DFT results

DFT-LDA run on ZnGa2S2TeSe (space group P1), +1.6% uniaxial strain along [001] finished: median optical transition energy E_med = 4.687 eV
mBJ run on SrBiO3 (space group P2_1/c, no. 14) finished: median optical transition energy E_med = 4.396 eV
MGGAC run on Li3TaO4 (space group I-43m, no. 217) finished: median optical transition energy E_med = 10.27 eV
B1WC run on AuAlSnSe4 (space group C2, no. 5), I-4 configuration finished: median optical transition energy E_med = 4.671 eV
BEEF-vdW run on cubic Rb2KYF6 finished: median optical transition energy E_med = 15.63 eV
vdW-DF2 run on ordered MgSn0.5Si0.5N2 (space group I-42m, no. 121), +1% [001] uniaxial strain finished: median optical transition energy E_med = 7.164 eV
SCAN+rVV10 run on ordered Sr0.5Ca0.5Sb2O4 (space group Cm, no. 8) finished: median optical transition energy E_med = 6.953 eV
r2SCAN meta-GGA run on ScB3N4 (space group P-43m), P-43m order finished: median optical transition energy E_med = 8.886 eV
DFT (PBEsol) run on CaLaAgSe3 (space group P2_1/m, no. 11) finished: median optical transition energy E_med = 4.494 eV, hole effective mass (harmonic mean over directions) = 0.861 mₑ
rev-vdW-DF2 run on HfPtS3Te (space group P3m1) finished: median optical transition energy E_med = 2.629 eV
DFT (PBEsol) run on CuCNSe (space group P6_3mc, no. 186), lattice parameters set to CuCNS values finished: median optical transition energy E_med = 4.898 eV
r2SCAN meta-GGA run on Cs4BiSbO5 (space group Cm, no. 8) finished: median optical transition energy E_med = 7.720 eV
DFT (PBEsol) run on monoclinic fergusonite LuNbO4 finished: median optical transition energy E_med = 8.116 eV
r2SCAN meta-GGA run on AgAlGeS4 (space group I-4, no. 82) finished: median optical transition energy E_med = 6.466 eV
r2SCAN meta-GGA run on InAl3As3P (space group Amm2) finished: median optical transition energy E_med = 4.719 eV
revTPSS run on BaSb3 (space group P2_1/c, no. 14) finished: median optical transition energy E_med = 1.867 eV
HSE06 hybrid DFT run on Bi2S3 (space group P2_1/m, no. 11), lattice parameters set to Bi2Se3 values finished: median optical transition energy E_med = 3.965 eV
LAK run on ordered W0.75Mo0.25O3 (space group I4mm, no. 107) finished: median optical transition energy E_med = 5.000 eV
DFT (PBEsol) run on ordered Mg0.5Zn0.5GaAlO4 (space group Imm2, no. 44), (001) in-plane biaxial strain of -1.5% finished: median optical transition energy E_med = 10.72 eV, energy relative to the unstrained structure = 3.788 meV per atom, ⟨σ∥⟩ (tension positive) = -3.807 GPa
DFT (PBEsol) run on γ-Ge3N4 (space group Fd-3m), -0.8% biaxial strain in the (110) plane finished: median optical transition energy E_med = 7.702 eV, energy relative to the unstrained structure = 2.422 meV per atom, ⟨σ∥⟩ (tension positive) = -4.561 GPa
mBEEF run on BaSc2Te4O12 (space group P-1, no. 2) finished: median optical transition energy E_med = 7.752 eV
DFT (PBEsol) run on CuGa2PSe2 (space group I-4m2, no. 119) finished: median optical transition energy E_med = 3.841 eV
r2SCAN meta-GGA run on ScBiO4 (space group Cmmm, no. 65), (010) in-plane biaxial strain of +1% finished: median optical transition energy E_med = 6.282 eV, energy relative to the unstrained structure = 3.348 meV per atom, ⟨σ∥⟩ (tension positive) = 4.424 GPa
r2SCAN meta-GGA run on Ba2Sr4TiO8 (space group I4/mmm) finished: median optical transition energy E_med = 8.689 eV